First-principles data

## cubic MoErF6 (Fm-3m, #225), ion: F, by: vacancy, directions: 1
a search for hops corrected in HSE06 (with a learned potential, which alone relaxed some or all structures) results
remark: here with no correction for the supercell's size
migration barrier for F by vacancies along the easiest path, by HSE06: 0.683 eV